Simulation summary

fluorinated bixbyite Y2O3(111), F areal density 3.1 × 10¹⁴ cm⁻², reaction Y* + F* + H2(g) → YH* + HF(g) at a top Y atom (originally bonded to 3 O and 3 F), A = 1.94 nm² per surface cell by RPBE//r2SCAN+rVV10 (remark: not checked against measurements) => ΔE of ligand uptake 2.19 eV
GaN(0001), with three F for every four top Ga atoms, reaction Ga* + F* + Ga(NMe2)3(g) → Ga(NMe2)* + GaF(NMe2)2(g) at a top Ga atom (originally bonded to 3 N and 3 F), 1.40 nm² cell by HSE06-D3(BJ)//r2SCAN+rVV10 (remark: not checked against measurements; the polar slab has an unscreened field) => ΔE of ligand uptake -0.95 eV
α-AlF3(01-12) at its sixfold site, reaction Al* + F* + HBr(g) → AlBr* + HF(g) at a top Al atom (originally bonded to 6 F), 1.92 nm² cell by HSE06-D3(BJ)//r2SCAN+rVV10 (remark: not checked against measurements) => ΔE of ligand uptake 0.24 eV
β-ZrF4(100) with one extra ZrF4 unit, reaction Zr(acnac)* + F* + Hacnac(g) → Zr(acnac)2* + HF(g) (acnac = 4-iminopent-2-en-2-olate) at the added Zr atom (originally bonded to 6 F), A = 1.54 nm² per surface cell by rev-vdW-DF2//r2SCAN+rVV10 (remark: not checked against measurements) => ΔE of ligand uptake -0.52 eV
NiF2(110) slab, reaction Ni* + pyridine(g) → Ni(py)* (py = pyridine) at a top Ni atom (originally bonded to 5 F), A = 1.20 nm² per surface cell by ωB97M-V//r2SCAN+rVV10 (remark: not checked against measurements) => ΔE of ligand uptake -1.91 eV
HfF4(-111) slab, reaction Hf(CH3)2* + F* + CH4(g) → Hf(CH3)3* + HF(g) at a top Hf atom (originally bonded to 6 F), A = 1.78 nm² per surface cell by HSE06-D3(BJ)//r2SCAN+rVV10 (remark: not checked against measurements) => ΔE of ligand uptake 2.95 eV
fluorine-terminated m-ZrO2(-111) with a F surface density of 18.0 nm⁻², reaction ZrI2* + F* + HI(g) → ZrI3* + HF(g) at a top Zr atom (originally bonded to 6 F; already out on the surface, 6.4 Å from its lattice site), surface: rebuilt, cell area: 1.33 nm² by HSE06-D3(BJ)//r2SCAN+rVV10 (remark: not checked against measurements; a state may be metastable; the surface has many rebuilt forms, and lower ones may exist; the surface is metastable, as it has a lower form) => ΔE of ligand uptake 0.13 eV
CuCl(110) slab, reaction Cu* + SMe2(g) → Cu(SMe2)* at a top Cu atom (originally bonded to 3 Cl), A = 1.60 nm² per surface cell by rev-vdW-DF2//r2SCAN+rVV10 (remark: not checked against measurements; the whole slab distorted, so it may not be the real surface) => ΔE of ligand uptake -0.99 eV
FeF3(01-12) at its fivefold site, reaction Fe* + F* + Al(CH3)3(g) → Fe(CH3)* + AlF(CH3)2(g) at a top Fe atom (originally bonded to 5 F), 1.33 nm² cell by rev-vdW-DF2//r2SCAN+rVV10 (remark: not checked against measurements; its electronic state is in doubt) => ΔE of ligand uptake -1.06 eV
Cl-covered monoclinic HfO2(-111), 9.2 Cl atoms/nm², reaction Hf(CH3COO)2* + Cl* + CH3COOH(g) → Hf(CH3COO)3* + HCl(g) at a top Hf atom (originally bonded to 4 O and 3 Cl), A = 1.31 nm² per surface cell by rev-vdW-DF2//r2SCAN+rVV10 (remark: not checked against measurements; includes the strain of a crowded layer; may include a rearrangement of the surface) => ΔE of ligand uptake -0.70 eV
SrF2(111) slab, reaction Sr* + F* + SiBr4(g) → SrBr* + SiFBr3(g) at a top Sr atom (originally bonded to 7 F), A = 1.29 nm² per surface cell by ωB97M-V//r2SCAN+rVV10 (remark: not checked against measurements) => ΔE of ligand uptake -0.87 eV
NiCl2(10-14) with a single NiCl2 unit added, reaction Ni(Me2amd)* + Cl* + H(Me2amd)(g) → Ni(Me2amd)2* + HCl(g) (Me2amd = N,N'-dimethylacetamidinate) at the added Ni atom (originally bonded to 4 Cl), A = 1.44 nm² per surface cell by r2SCAN+rVV10 (remark: not checked against measurements; another spin state is close in energy) => ΔE of ligand uptake -0.08 eV
(01-12) GaF3 at the fivefold site, reaction Ga* + CH3CN(g) → Ga(CH3CN)* at a top Ga atom (originally bonded to 5 F), A = 2.01 nm² per surface cell by RPBE//r2SCAN+rVV10 (remark: not checked against measurements) => ΔE of ligand uptake -0.96 eV
δ-ZnCl2(100), reaction Zn* + PEt3(g) → Zn(PEt3)* at a top Zn atom (originally bonded to 4 Cl), 1.82 nm² cell by rev-vdW-DF2//r2SCAN+rVV10 (remark: not checked against measurements) => ΔE of ligand uptake -1.17 eV
PbF2 (β polymorph), (111) surface, reaction Pb(acac)* + F* + Sn(acac)2(g) → Pb(acac)2* + SnF(acac)(g) at a top Pb atom (originally bonded to 7 F), A = 1.35 nm² per surface cell by r2SCAN+rVV10 (remark: not checked against measurements; a state may be metastable; may include a rearrangement of the surface) => ΔE of ligand uptake 0.06 eV
CuCl2(001), reaction Cu(NH2)* + Cl* + NH3(g) → Cu(NH2)2* + HCl(g) at a top Cu atom (originally bonded to 4 Cl), 1.67 nm² cell by r2SCAN+rVV10 (remark: not checked against measurements; a lower magnetic state may exist; another spin state is close in energy; its electronic state is in doubt) => ΔE of ligand uptake 0.80 eV